Within WC, Ti5Ta4 (I4/mmm, No. 139) (remark: doubtful: it includes the strain energy of another functional's geometry) is found to have an E_f of 0.09 eV atom⁻¹.
Rh8Fe2TaZrMg4 (I4/mmm, No. 139) was studied in OFR2 (remark: doubtful: it includes the strain energy of another functional's geometry), where its E_f equals -0.50 eV atom⁻¹.